First-principles data

AM05 predicts that Zr2CS MAX phase in P63/mmc (under biaxial strain of +3% in the (10-10) plane, other dimensions fixed) has a near-Fermi-level density of states (DOS, window half-width ≈ 0.2 eV) of 0.222 states/eV per atom.